DFT-PBE run on Li11Mg (P-6m2), neutral Mg-on-Li antisite (site 1 of 6), 48-atom cell, Li-rich (remark: doubtful: it includes the strain energy of another functional's geometry) finished: defect formation energy = -0.2 eV
DFT (r2SCAN) run on K2CaC2O6 (R-3m), neutral K vacancy, 33-atom cell (remark: doubtful: the moment doesn't fit the electron count, so bands are partly filled on this k-mesh) finished: net spin moment of the cell = 0.783 μB, largest spin moment on one atom = 0.069 μB
DFT-PBEsol run on Ga2AlP3 (I-4m2), (100) facet, 5.8 Å film finished: electron affinity = 5.2 eV
PET-OMat-S+D3(BJ) (machine-learned potential) run on wurtzite InN (P6_3mc), neutral native indium interstitial, 36-atom cell, In-rich finished: defect formation energy = 5.5 eV
DFT-PBE run on GeSiCSn (P3m1) finished: lattice constant a = 3.747 Å, lattice constant c = 6.236 Å, density = 5.068 g/cm³, mean distance to the nearest neighbour = 2.117 Å, shortest distance between two atoms = 1.915 Å
DFT-PBEsol run on Zn3Al5 (P2/m), Ga substituting for Zn (next to 8 Al and 4 Zn), 1 in 12 (remark: doubtful: the k-mesh, or the interpolation on it, may be too coarse) finished: density of states within about 0.4 eV of the Fermi level = 0.335 states/eV per atom
PBEsol0 run on H4CoO2Cl2 (C2/m), substitutional iron impurity at the cobalt site, 1 in 4 (remark: doubtful) finished: calculated widest gap near the Fermi level = 3.913 eV
DFT-PBEsol run on InGaPAs (Pm), (010) surface, 18.3 Å film finished: electron affinity = 4.1 eV
DFT (r2SCAN) run on Si3CO8 (C2) finished: hole mass (harmonic mean over directions) = 2.201 m_e, highest zone-centre vibration of the computed cell = 1196 cm⁻¹, energy of mixing from SiO2 and CO2 in the P41212 structure = 34.14 meV/atom
DFT-PBEsol run on In3Ga2P3As2 (Cm), neutral As vacancy (next to 3 Ga and 1 In), 30-atom cell, from the pure elements finished: defect formation energy = 3.0 eV
r2SCAN+D3(BJ) run on ZrMoS4 (R3m), substitutional hafnium impurity at the zirconium site, 1 in 4 finished: substitution energy = -0.1 eV
DFT (LDA) run on Suzuki phase Na6MnCl8 finished: largest spin moment on one atom = 4.530 μB
DFT (LDA) run on orthorhombic MgGeN2, (100) facet, 8.2 Å film (remark: doubtful: it includes the strain energy of another functional's geometry) finished: surface energy = 1.9 J/m2
DFT-PBEsol run on In2GaP3 (P3m1), (11-20) facet, 8.1 Å film finished: ionization energy = 5.3 eV
DFT-PBE run on Ba2CaHfZr2O9 (Amm2) (remark: doubtful) finished: hole mass (harmonic mean over directions) = 1.341 m_e
r2SCAN+rVV10 run on NbPS (Immm), (001) facet, 11.9 Å film finished: density of states within about 0.2 eV of the Fermi level = 0.297 states/eV per atom
DFT-PBE run on HfZrN2 (P-6m2), neutral Zr vacancy, 36-atom cell, from the pure elements finished: defect formation energy = 3.7 eV
DFT-PBEsol run on Ni2Si (Pnma) finished: energy of formation = -0.6 eV/atom; vs observed: formation enthalpy = -34.1 kcal/mol, or -0.493 eV/atom (orthorhombic, 298 K)
DFT-PBE run on Ni2CuSn (Ama2), (100) facet, 8.5 Å film finished: density of states within about 0.2 eV of the Fermi level = 0.670 states/eV per atom
DFT-PBE run on Pd2Si (P31m), neutral silicon vacancy (site 1 of 2), 27-atom cell, Pd-rich finished: defect formation energy = 0.3 eV
RPBE run on BaZnAsF (P4/nmm), neutral barium vacancy, 32-atom cell, from the pure elements (remark: doubtful: it includes the strain energy of another functional's geometry) finished: defect formation energy = 4.5 eV
DFT (r2SCAN) run on PbI2, Bi substituting for Pb in a sheet, 1 in 12 finished: ionization energy = 4.0 eV
DFT-PBE run on ZnSiAs2 (R3m), substitutional gallium impurity at the zinc site, 7.69% Ga finished: lattice constant a = 4.014 Å, lattice constant c = 19.45 Å, mean distance from the doped site to its 4 nearest neighbours = 2.466 Å, change in volume per atom = 0.310 %
DFT-PBE run on HfMoSi (Pnma), (001) facet, 16.4 Å film finished: calculated band gap = 0.0 eV